DFT-LDA run on CoAgSb2 (space group P-3m1) finished: Debye temperature derived from elastic moduli = 263.2 K
MACE-MPA-0 (machine-learned potential) run on Y4Pt4Sn3Ge (space group P-43m) finished: Debye temperature derived from elastic moduli = 168.8 K
optB88-vdW run on AlAg3 (space group Pm-3m) finished: Debye temperature derived from elastic moduli = 224.9 K
PBE+D3 run on AlGaSb2 (space group No. 115) finished: Debye temperature derived from elastic moduli = 273.0 K
SevenNet-0 (machine-learned potential) run on Sn2SiGeO8 (space group No. 47) finished: Debye temperature derived from elastic moduli = 619.7 K
PET-MAD-S 1.6+D3(BJ) (machine-learned potential) run on Cs2NbSbW2O12 (space group No. 12) finished: Debye temperature derived from elastic moduli = 488.0 K
PET-OMAD-S (machine-learned potential) run on Hf3AlC (space group No. 63) finished: Debye temperature derived from elastic moduli = 343.1 K
revPBE+D3 run on Na9SbP2 (space group No. 71) finished: Debye temperature derived from elastic moduli = 265.4 K
DFT (PBEsol) run on Pb4SeS3 (space group No. 221) finished: Debye temperature derived from elastic moduli = 221.6 K
PET-OMat-S (machine-learned potential) run on Co3CuAg2Sn2 (space group Pmm2) finished: Debye temperature derived from elastic moduli = 251.7 K
rigid-ion Morse (force field) run on BaSrZr2O6 (space group No. 225) finished: Debye temperature derived from elastic moduli = 573.6 K
DFT-LDA run on TaNbTe8 (space group No. 89) finished: Debye temperature derived from elastic moduli = 177.7 K